DFT results

crystal, case, method, remark, "reactive chemisorption energy, gas-phase reference (negative = exothermic) [eV]"
MoO2Cl2 adsorbed on Si(111)-(1×1)-H with monolayer H termination of the top Si atoms, "coverage 0.87 per nm², reacted: split into MoOCl2 (on H and Si) and O (on Si), 1 Mo-O bond opened", rev-vdW-DF2//r2SCAN+rVV10, not checked against measurements; other products may be lower, -0.18
"Mo(NMe2)4 adsorbed on dried amorphous SiO2, with strained, exposed Si and 1.4 free OH per nm²", "coverage 0.69 per nm², reacted: split into MoC6H18N3 (on O) and C2H6N (on Si), 1 Mo-N bond opened", r2SCAN+rVV10, "this method missed its lab check; one small patch, and a learned potential made the glass; the surface is metastable, as it has a lower form; other products may be lower", -2.64